Relaxed structures from a DFT study of these cases:
- an N vacancy with added O near the interface of Si3N4 on Si(001)
- an N vacancy near the interface of Si3N4 on Si(001)

They can include metastable forms and reference structures, such as a clean host or a free molecule. Learned potentials proposed many of the starting structures, and made any amorphous part.

A periodic cell (H18N71OSi163, net moment 1 μB), relaxed in r2SCAN:
253
Lattice="11.5491 0 0 0 11.5491 0 0.5542 0.4135 28.1478" pbc="T T T"
N 6.884 3.532 0.028
Si 6.581 8.946 0.036
N 11.419 5.026 0.103
N 6.573 10.634 0.126
H 0.138 5.982 0.304
N 4.054 3.943 0.478
N 4.173 0.216 0.574
Si 9.736 0.45 0.815
Si 9.933 4.553 0.969
Si 9.735 8.469 0.966
Si 2.495 3.457 1.145
Si 5.661 3.799 1.213
Si 2.561 11.518 1.229
Si 2.821 7.719 1.321
Si 5.659 11.407 1.416
Si 5.22 7.829 1.535
Si 9.975 2.368 2.22
Si 2.129 5.658 2.342
Si 9.768 6.384 2.369
Si 5.89 5.806 2.508
Si 9.639 10.196 2.489
Si 5.998 1.913 2.576
Si 2.166 9.634 2.567
Si 2.27 1.801 2.701
Si 5.718 9.667 2.929
Si 8.038 2.158 3.725
Si 0.182 6.046 3.697
Si 0.204 2.144 3.79
Si 7.874 6.047 3.771
Si 0.104 9.875 3.769
Si 3.966 5.765 3.885
Si 7.824 9.84 3.952
Si 4.146 1.926 4.053
Si 3.837 9.727 4.216
Si 0.175 4.102 5.113
Si 7.92 4.074 5.117
Si 0.157 7.915 5.139
Si 0.158 0.218 5.194
Si 7.884 0.264 5.224
Si 7.843 7.879 5.242
Si 4.036 3.921 5.302
Si 3.936 7.692 5.315
Si 3.994 0.116 5.49
Si 9.816 4.051 6.517
Si 9.797 0.172 6.598
Si 2.051 4.023 6.569
Si 6.007 4.024 6.563
Si 2.006 7.834 6.613
Si 5.915 7.828 6.595
Si 9.797 7.85 6.551
Si 2.001 0.195 6.69
Si 5.999 0.179 6.682
Si 9.79 2.142 7.916
Si 9.793 5.941 7.936
Si 9.783 9.76 7.946
Si 2.018 2.144 7.993
Si 5.955 2.138 7.982
Si 2.033 5.923 7.967
Si 5.946 5.925 7.962
Si 5.946 9.745 7.966
Si 2.041 9.756 7.971
Si 3.986 2.145 9.303
Si 7.886 2.139 9.318
Si 3.986 5.949 9.293
Si 7.866 5.941 9.312
Si 11.684 5.921 9.343
Si 7.855 9.727 9.328
Si 11.687 9.734 9.349
Si 3.991 9.762 9.297
Si 11.658 2.137 9.353
Si 3.979 0.165 10.591
Si 7.85 0.165 10.594
Si 11.673 0.158 10.629
Si 11.676 4.048 10.748
Si 3.972 4.064 10.69
Si 7.85 4.058 10.713
Si 3.983 7.843 10.701
Si 7.844 7.814 10.735
Si 11.69 7.81 10.749
Si 5.909 0.2 11.917
Si 2.063 0.184 11.952
Si 9.747 11.64 11.964
Si 2.072 4.071 12.096
Si 5.891 4.079 12.052
Si 9.755 4.056 12.102
Si 2.08 7.829 12.12
Si 5.891 7.826 12.094
Si 9.758 7.781 12.115
Si 9.726 2.025 13.255
Si 2.095 2.085 13.338
Si 5.826 2.104 13.299
Si 2.032 9.846 13.342
Si 5.96 9.855 13.288
Si 9.758 9.743 13.385
Si 2.091 5.929 13.594
Si 5.851 5.922 13.559
Si 9.748 5.916 13.597
Si 7.777 1.965 14.534
Si 11.659 1.982 14.549
Si 4.021 10 14.56
Si 7.829 9.713 14.726
Si 11.673 9.779 14.748
Si 3.967 2.188 14.778
Si 7.765 5.853 14.945
Si 11.708 5.941 14.979
Si 3.982 5.929 15.088
Si 7.728 3.714 16.037
Si 11.573 3.776 15.998
Si 4.077 8.204 15.967
Si 7.822 11.69 15.982
Si 11.611 11.74 16.05
Si 4.008 0.261 16.094
Si 7.744 7.855 16.231
Si 11.796 7.977 16.292
Si 3.894 3.839 16.535
H 9.637 9.85 17.119
Si 9.656 3.147 17.21
Si 9.659 0.708 17.334
Si 9.729 8.371 17.383
Si 2.323 8.668 17.395
Si 5.981 11.648 17.422
Si 2.014 11.803 17.367
Si 5.821 8.451 17.51
Si 6.043 3.184 17.635
Si 1.668 3.343 17.6
N 5.995 10.069 18.223
N 2.138 10.259 18.246
N 1.744 1.728 18.408
N 6.199 1.523 18.47
N 2.691 7.376 18.509
O 0.945 4.514 18.696
N 5.501 7.218 18.702
N 9.588 4.018 18.764
H 10.818 6.303 18.817
H 6.269 6.568 18.833
N 6.476 4.309 18.935
H 6.717 10.047 18.95
Si 10.959 4.93 19.365
Si 4.016 6.678 19.393
N 3.761 4.922 19.467
Si 1.256 7.372 19.485
N 11.194 10.073 19.532
Si 10.055 11.374 19.528
Si 8.066 4.096 19.622
Si 9.898 8.884 19.663
Si 1.325 10.205 19.806
Si 1.085 1.555 20.044
H 10.328 2.012 20.013
N 10.921 1.194 20.127
Si 6.387 1.681 20.231
Si 5.208 4.24 20.193
N 8.866 10.267 20.253
Si 2.28 4.652 20.489
N 1.642 8.739 20.543
N 7.787 2.651 20.589
N 5.049 2.653 20.732
N 1.187 3.15 20.73
N 1.638 6.264 20.721
N 1.731 11.606 20.78
H 4.023 10.161 20.933
N 8.346 5.105 21.015
N 9.315 7.85 20.971
N 10.902 5.099 21.11
N 4.065 7.104 21.148
H 6.171 8.657 21.062
N 6.035 0.573 21.547
H 6.51 5.731 21.482
Si 2.5 7.65 21.506
N 5.727 5.1 21.601
Si 9.553 6.207 21.631
Si 8.393 9.293 21.628
N 6.666 9.244 21.73
Si 8.377 3.619 21.912
Si 11.4 3.569 21.872
N 4.036 10.391 21.927
N 3.12 4.446 21.977
Si 4.92 1.791 22.219
Si 4.292 5.726 22.248
N 9.905 2.86 22.258
Si 5.741 10.583 22.31
Si 2.715 11.486 22.255
N 3.223 1.568 22.479
H 11.625 8.795 22.532
H 11.073 11.55 22.795
Si 2.519 3.106 22.888
N 2.416 8.043 23.098
N 11.327 7.98 23.056
N 0.823 3.103 23.204
N 8.99 9.558 23.263
N 9.29 6.437 23.375
N 8.077 3.811 23.621
N 8.281 0.965 23.82
N 5.501 2.07 23.85
Si 9.204 2.425 23.79
Si 9.835 8.094 23.83
N 2.112 10.822 23.797
N 10.928 11.533 23.802
N 4.252 5.972 23.953
Si 1.114 7.427 23.954
N 6.1 10.842 24.015
N 1.364 5.79 24.125
Si 9.265 11.101 24.184
H 4.468 7.91 24.254
Si 2.697 9.234 24.284
Si 6.649 0.908 24.448
N 3.083 3.527 24.443
Si 8.418 5.319 24.439
H 0.615 5.275 24.582
N 4.333 8.831 24.666
Si 12.009 2.764 24.82
Si 2.849 5.214 24.767
Si 0.83 11.542 24.771
N 7.07 6.287 24.88
N 10.308 2.516 25.02
Si 5.522 5.642 25.042
Si 4.491 2.804 25.098
N 1.438 8.442 25.326
Si 5.587 9.774 25.28
N 1.318 1.494 25.512
N 10.123 8.395 25.555
N 5.259 4.147 25.821
N 11.955 4.078 25.92
N 8.841 10.85 25.857
N 9.125 4.874 25.977
N 11.907 10.72 26.144
N 6.618 1.014 26.195
Si 10.309 3.705 26.221
N 3.955 1.718 26.32
N 7.015 8.84 26.272
Si 11.693 9.04 26.261
Si 8.847 9.233 26.349
Si 6.81 7.076 26.439
N 2.829 5.365 26.51
N 4.784 10.572 26.524
N 5.232 6.529 26.588
Si 2.33 1.718 26.926
Si 5.072 0.627 27.002
H 4.057 10.039 26.982
Si 8.031 11.938 27.042
Si 4.458 5.083 27.09
Si 1.433 4.578 27.166
H 10.217 3.219 27.594
Si 8.61 5.074 27.656
N 7.836 6.583 27.678
Si 12.018 11.078 27.824
N 9.058 1.32 27.921
N 2.084 3.18 27.93
H 2.995 8.314 28.037
N 11.626 9.249 28.028
N 2.056 11.885 27.983
H 7.773 2.976 28.123
H 8.434 7.307 28.063
N 8.865 9.008 28.059

A periodic cell (H18N71OSi163, charge +1), relaxed in r2SCAN:
253
Lattice="11.5491 0 0 0 11.5491 0 0.5542 0.4135 28.1478" pbc="T T T"
N 6.828 3.537 0.001
N 11.367 5.033 0.045
Si 6.573 8.965 0.066
N 6.552 10.655 0.11
H 0.07 5.998 0.227
N 4.015 3.952 0.441
N 4.154 0.25 0.56
Si 9.705 0.469 0.799
Si 9.911 4.55 0.967
Si 9.722 8.471 0.974
Si 2.454 3.483 1.127
Si 5.618 3.809 1.2
Si 2.541 11.543 1.224
Si 2.812 7.738 1.322
Si 5.641 11.432 1.409
Si 5.21 7.838 1.547
Si 9.963 2.37 2.221
Si 2.118 5.676 2.34
Si 9.765 6.381 2.369
Si 5.88 5.808 2.507
Si 9.629 10.209 2.483
Si 5.985 1.931 2.573
Si 2.164 9.653 2.565
Si 2.26 1.823 2.691
Si 5.716 9.688 2.924
Si 8.03 2.162 3.726
Si 0.18 6.049 3.7
Si 0.2 2.145 3.79
Si 7.871 6.042 3.772
Si 0.102 9.883 3.765
Si 3.963 5.768 3.889
Si 7.824 9.845 3.954
Si 4.139 1.93 4.051
Si 3.84 9.733 4.217
Si 0.186 4.101 5.116
Si 7.931 4.072 5.125
Si 0.172 7.919 5.138
Si 0.171 0.218 5.197
Si 7.895 0.265 5.229
Si 7.855 7.879 5.242
Si 4.049 3.922 5.307
Si 3.954 7.697 5.321
Si 4.008 0.118 5.493
Si 9.833 4.042 6.524
Si 9.816 7.843 6.55
Si 9.816 0.167 6.602
Si 2.067 4.016 6.574
Si 6.023 4.017 6.572
Si 2.025 7.832 6.616
Si 5.938 7.827 6.611
Si 2.019 0.189 6.695
Si 6.016 0.173 6.692
Si 9.821 2.131 7.926
Si 9.825 5.933 7.939
Si 9.822 9.749 7.946
Si 2.047 2.135 8
Si 5.986 2.129 7.994
Si 2.064 5.917 7.969
Si 5.98 5.916 7.973
Si 2.076 9.75 7.98
Si 5.987 9.744 7.992
Si 4.018 2.129 9.312
Si 7.922 2.119 9.332
Si 4.019 5.935 9.299
Si 7.908 5.922 9.323
Si 11.72 5.909 9.347
Si 7.918 9.715 9.348
Si 4.026 9.751 9.317
Si 11.694 2.125 9.365
Si 11.725 9.72 9.357
Si 4.024 0.155 10.615
Si 7.932 11.699 10.625
Si 11.725 11.692 10.64
Si 4.016 4.046 10.696
Si 7.913 4.036 10.727
Si 4.028 7.822 10.715
Si 7.907 7.792 10.75
Si 11.728 4.037 10.757
Si 11.738 7.793 10.756
Si 5.979 11.69 11.917
Si 5.946 4.046 12.044
Si 2.104 11.717 11.979
Si 9.833 11.658 12.018
Si 9.822 4.04 12.126
Si 2.125 4.05 12.111
Si 2.125 7.799 12.135
Si 5.949 7.794 12.097
Si 9.824 7.754 12.139
Si 9.89 2.047 13.342
Si 5.957 2.05 13.262
Si 5.987 9.806 13.316
Si 2.154 2.071 13.368
Si 9.799 9.729 13.39
Si 2.064 9.816 13.353
Si 2.147 5.897 13.618
Si 5.932 5.886 13.55
Si 9.842 5.883 13.633
Si 7.897 1.971 14.53
Si 4.037 9.914 14.598
Si 4.103 2.058 14.693
Si 11.807 2.065 14.733
Si 7.868 9.688 14.731
Si 11.702 9.757 14.752
Si 7.841 5.833 14.948
Si 4.072 5.888 15.07
Si 11.795 5.875 15.055
Si 4.043 8.135 16.047
Si 7.884 11.687 15.953
Si 7.945 3.708 16.053
Si 4.048 11.74 16.103
Si 11.678 11.701 16.073
Si 7.748 7.828 16.236
Si 4.195 3.713 16.349
Si 0.338 3.82 16.334
Si 11.772 7.943 16.267
H 9.624 9.788 17.181
Si 9.711 0.664 17.329
Si 9.832 3.126 17.299
Si 9.721 8.303 17.398
Si 2.061 11.687 17.406
Si 6.042 11.652 17.383
Si 2.221 8.536 17.458
Si 5.836 8.485 17.51
Si 6.229 3.168 17.587
Si 2.283 3.236 17.714
N 6.082 10.099 18.205
N 2.133 10.151 18.293
N 6.26 1.514 18.452
N 1.856 1.611 18.459
N 2.511 7.246 18.593
O 11.746 5.695 18.721
N 5.468 7.396 18.82
N 9.587 3.952 18.893
N 6.566 4.287 18.92
H 6.882 10.063 18.85
N 2.758 4.246 19.06
H 6.254 6.832 19.13
N 4.008 4.986 19.183
Si 3.967 6.742 19.342
Si 10.005 11.245 19.491
Si 10.96 4.643 19.633
N 11.161 9.965 19.553
Si 8.068 4.047 19.695
Si 1.194 6.896 19.725
Si 9.921 8.724 19.693
H 11.358 7.57 19.808
Si 1.276 10.069 19.821
Si 0.939 1.494 19.938
H 10.193 1.891 20.044
N 10.82 1.098 20.129
Si 5.271 4.239 20.12
Si 6.33 1.655 20.198
N 8.823 10.177 20.224
N 0.626 3.36 20.404
Si 1.94 4.727 20.465
N 1.694 8.649 20.617
N 7.703 2.61 20.673
N 5.007 2.665 20.687
H 4.044 10.44 20.768
N 1.617 11.562 20.779
H 6.211 8.789 20.875
N 9.198 7.809 21.029
N 8.275 5.069 21.096
N 3.873 7.095 21.101
N 10.829 5.218 21.29
N 5.845 0.499 21.478
H 6.387 5.759 21.549
N 5.595 5.13 21.555
Si 3.01 8.468 21.609
Si 8.358 9.272 21.624
Si 9.434 6.222 21.722
N 6.615 9.209 21.714
N 2.923 4.466 21.841
N 3.897 10.186 21.756
Si 11.213 3.609 21.939
Si 8.244 3.601 21.993
Si 4.846 1.788 22.162
Si 4.123 5.737 22.17
Si 2.565 11.486 22.235
N 9.784 2.838 22.293
Si 5.711 10.531 22.303
N 3.139 1.566 22.371
H 11.578 8.737 22.358
Si 2.481 3.11 22.843
H 11.03 11.558 22.788
N 11.327 8.029 23.038
N 0.781 3.041 23.088
N 2.503 8.202 23.148
N 8.949 9.559 23.26
N 9.257 6.458 23.448
N 7.995 3.811 23.699
N 8.222 0.957 23.813
N 5.425 2.042 23.796
Si 9.125 2.423 23.841
Si 9.835 8.115 23.835
N 2.112 10.862 23.824
N 10.891 11.541 23.796
N 4.189 5.972 23.882
Si 1.16 7.507 23.861
N 1.371 5.852 24.016
N 6.04 10.825 23.988
Si 9.228 11.096 24.177
H 4.423 7.921 24.327
Si 6.59 0.902 24.428
N 3.052 3.545 24.36
H 0.575 5.378 24.436
Si 2.684 9.288 24.44
Si 8.376 5.334 24.492
Si 2.803 5.237 24.727
N 4.331 8.846 24.736
Si 11.979 2.775 24.761
Si 0.786 11.567 24.775
N 7.019 6.299 24.873
N 10.285 2.536 25.011
Si 5.465 5.664 24.992
Si 4.448 2.812 25.058
N 1.411 8.44 25.336
Si 5.597 9.78 25.323
N 1.285 1.524 25.485
N 10.11 8.418 25.555
N 11.952 4.125 25.814
N 5.208 4.163 25.761
N 8.803 10.857 25.847
N 9.106 4.882 26.005
N 11.894 10.73 26.142
N 6.577 1.027 26.165
Si 10.32 3.738 26.21
N 3.913 1.745 26.292
N 6.989 8.85 26.268
Si 11.664 9.049 26.269
Si 6.756 7.083 26.433
Si 8.823 9.241 26.353
N 2.792 5.369 26.458
N 5.171 6.542 26.545
N 4.749 10.611 26.513
Si 2.29 1.74 26.918
Si 8.002 0.409 27.028
Si 5.034 0.664 26.994
H 4.099 10.046 27.045
Si 1.394 4.593 27.116
Si 4.42 5.087 27.054
H 10.33 3.252 27.586
Si 8.568 5.079 27.676
N 7.788 6.588 27.665
Si 11.993 11.094 27.828
N 9.039 1.351 27.884
N 2.036 3.204 27.899
H 2.994 8.332 28.035
N 11.606 9.263 28.026
N 2.032 11.907 27.972
H 7.729 2.985 28.107
H 8.374 7.316 28.063
N 8.848 9.012 28.059

A periodic cell (H18N71OSi163, charge +1), relaxed in r2SCAN:
253
Lattice="11.5491 0 0 0 11.5491 0 0.5542 0.4135 28.1478" pbc="T T T"
N 6.854 3.533 0.021
Si 6.557 8.953 0.046
N 11.391 5.028 0.083
N 6.548 10.642 0.116
H 0.108 5.986 0.277
N 4.032 3.94 0.466
N 4.151 0.217 0.57
Si 9.709 0.458 0.798
Si 9.915 4.558 0.975
Si 9.711 8.468 0.97
Si 2.474 3.463 1.146
Si 5.637 3.802 1.213
Si 2.542 11.519 1.236
Si 2.805 7.728 1.323
Si 5.64 11.417 1.412
Si 5.201 7.835 1.542
Si 9.96 2.371 2.215
Si 2.116 5.668 2.341
Si 9.759 6.391 2.371
Si 5.878 5.811 2.506
Si 9.623 10.207 2.481
Si 5.985 1.921 2.575
Si 2.155 9.639 2.574
Si 2.259 1.806 2.703
Si 5.709 9.679 2.927
Si 8.028 2.166 3.722
Si 0.174 6.059 3.697
Si 0.192 2.152 3.786
Si 7.864 6.055 3.769
Si 0.09 9.887 3.765
Si 3.957 5.776 3.884
Si 7.816 9.852 3.951
Si 4.137 1.934 4.053
Si 3.832 9.738 4.217
Si 0.171 4.113 5.106
Si 7.919 4.084 5.113
Si 0.155 7.93 5.138
Si 0.154 0.228 5.191
Si 7.883 0.275 5.223
Si 7.843 7.891 5.239
Si 4.036 3.932 5.298
Si 3.939 7.704 5.316
Si 3.995 0.126 5.49
Si 9.817 4.065 6.512
Si 9.798 7.865 6.55
Si 9.798 0.185 6.597
Si 2.051 4.037 6.559
Si 6.009 4.038 6.556
Si 5.92 7.844 6.597
Si 2.009 7.852 6.609
Si 2.001 0.208 6.684
Si 6.002 0.192 6.681
Si 9.799 2.157 7.911
Si 9.8 5.955 7.932
Si 9.793 9.774 7.946
Si 2.025 2.159 7.981
Si 5.964 2.154 7.976
Si 2.041 5.937 7.955
Si 5.956 5.937 7.956
Si 2.054 9.773 7.97
Si 5.96 9.762 7.971
Si 3.994 2.163 9.289
Si 7.897 2.158 9.311
Si 11.672 2.157 9.343
Si 11.698 5.938 9.332
Si 3.995 5.964 9.28
Si 7.876 5.955 9.308
Si 7.873 9.748 9.336
Si 4.005 9.782 9.299
Si 11.702 9.752 9.346
Si 4.002 0.193 10.588
Si 7.879 0.193 10.599
Si 11.699 0.182 10.619
Si 3.985 4.078 10.675
Si 7.869 4.073 10.71
Si 11.699 4.067 10.737
Si 7.86 7.827 10.734
Si 11.711 7.824 10.739
Si 4 7.854 10.691
Si 2.087 0.212 11.947
Si 5.936 0.228 11.913
Si 5.901 4.093 12.035
Si 9.785 11.682 11.966
Si 2.095 4.088 12.089
Si 9.784 4.078 12.091
Si 2.103 7.842 12.111
Si 5.904 7.838 12.091
Si 9.783 7.794 12.103
Si 2.131 2.11 13.342
Si 5.874 2.132 13.301
Si 9.795 2.067 13.271
Si 2.057 9.865 13.321
Si 5.963 9.877 13.27
Si 9.777 9.768 13.351
Si 5.871 5.922 13.548
Si 2.123 5.942 13.589
Si 9.783 5.928 13.588
Si 7.838 2.02 14.527
Si 11.723 2.029 14.597
Si 4.03 10.025 14.559
Si 7.844 9.742 14.675
Si 11.691 9.797 14.705
Si 4.013 2.187 14.773
Si 7.794 5.859 14.917
Si 11.746 5.954 14.976
Si 4.011 5.943 15.093
Si 7.833 11.72 15.925
Si 4.1 8.228 15.965
Si 11.629 11.734 16.03
Si 4.009 0.279 16.115
Si 7.845 3.751 16.065
Si 11.683 3.82 16.087
Si 7.746 7.874 16.152
Si 11.809 8.003 16.24
Si 4.005 3.818 16.535
H 9.588 9.817 17.132
Si 9.665 0.683 17.289
Si 9.772 3.148 17.262
Si 9.713 8.328 17.309
Si 2.332 8.68 17.38
Si 6.015 11.692 17.391
Si 1.995 11.78 17.388
Si 5.876 8.523 17.467
Si 6.159 3.209 17.634
Si 1.821 3.27 17.648
N 6.05 10.124 18.191
N 2.111 10.247 18.263
N 6.265 1.549 18.453
N 1.645 1.671 18.472
N 2.723 7.407 18.524
N 5.603 7.346 18.724
H 6.348 6.661 18.818
N 9.793 4.011 18.856
N 6.618 4.339 18.934
O 1.307 4.514 18.913
H 11.551 7.146 18.877
H 6.789 10.091 18.904
N 3.949 5.054 19.427
Si 4.128 6.805 19.388
N 11.123 9.921 19.446
Si 9.93 11.195 19.418
Si 1.317 7.343 19.519
Si 9.802 8.75 19.613
Si 8.195 4.081 19.661
Si 11.262 4.258 19.765
Si 1.238 10.157 19.79
Si 0.81 1.395 20.044
N 8.75 10.12 20.145
N 10.695 0.929 20.213
Si 6.412 1.683 20.212
Si 5.341 4.288 20.178
Si 2.458 4.862 20.325
H 10.064 1.702 20.398
N 1.599 8.719 20.541
N 7.822 2.629 20.598
N 0.574 3.001 20.626
N 5.097 2.698 20.7
N 1.695 6.3 20.773
N 1.601 11.55 20.796
H 4.014 10.276 20.853
N 9.281 7.781 20.974
H 6.139 8.685 21.006
N 8.382 5.062 21.069
N 4.109 7.148 21.162
N 10.932 5.083 21.251
N 5.998 0.561 21.502
Si 2.541 7.705 21.522
N 5.765 5.115 21.633
H 6.509 5.797 21.563
Si 8.347 9.235 21.609
Si 9.567 6.178 21.676
N 6.62 9.218 21.73
N 3.089 4.372 21.843
N 3.99 10.395 21.868
Si 11.268 3.509 22.046
Si 8.306 3.597 21.978
Si 4.894 1.791 22.163
Si 4.288 5.715 22.221
Si 2.66 11.47 22.231
Si 5.701 10.57 22.291
N 3.177 1.572 22.367
N 9.802 2.791 22.352
H 11.59 8.78 22.518
H 11.031 11.555 22.796
Si 2.518 3.091 22.865
N 11.299 7.962 23.043
N 2.398 8.062 23.106
N 0.829 3.03 23.207
N 8.965 9.542 23.233
N 9.277 6.421 23.407
N 8.001 3.806 23.684
N 8.227 0.944 23.839
N 5.447 2.037 23.815
Si 9.812 8.086 23.835
N 2.096 10.827 23.794
N 10.896 11.52 23.805
Si 9.113 2.41 23.882
N 4.219 5.945 23.918
Si 1.093 7.421 23.939
N 6.053 10.822 23.995
N 1.351 5.777 24.087
H 4.441 7.916 24.229
Si 9.232 11.082 24.179
Si 2.667 9.236 24.309
Si 6.593 0.88 24.441
N 3.085 3.527 24.392
Si 8.386 5.323 24.473
H 0.601 5.268 24.552
N 4.304 8.821 24.669
Si 11.986 2.736 24.839
Si 2.823 5.204 24.753
Si 0.803 11.533 24.772
N 7.04 6.298 24.879
Si 5.495 5.639 25.025
N 10.28 2.512 25.052
Si 4.475 2.793 25.081
N 1.403 8.428 25.322
Si 5.558 9.765 25.281
N 1.301 1.48 25.521
N 10.095 8.396 25.553
N 5.239 4.141 25.797
N 11.946 4.079 25.895
N 8.81 10.839 25.85
N 9.11 4.879 25.999
N 11.892 10.71 26.143
N 6.578 1.006 26.181
Si 10.302 3.718 26.242
N 3.928 1.723 26.312
N 6.982 8.84 26.271
Si 11.663 9.033 26.266
Si 6.769 7.079 26.441
Si 8.816 9.226 26.354
N 2.808 5.345 26.488
N 4.742 10.573 26.51
N 5.191 6.523 26.566
Si 2.309 1.713 26.939
Si 5.038 0.624 27
H 4.043 10.027 26.996
Si 8.002 11.939 27.03
Si 4.438 5.069 27.077
Si 1.412 4.573 27.16
H 10.253 3.244 27.62
Si 8.581 5.081 27.675
N 7.795 6.584 27.678
Si 11.996 11.075 27.825
N 9.036 1.33 27.893
N 2.058 3.18 27.93
H 2.979 8.327 28.039
N 11.599 9.245 28.027
N 2.035 11.881 27.99
H 7.747 2.978 28.118
H 8.383 7.312 28.074
N 8.838 9.005 28.062
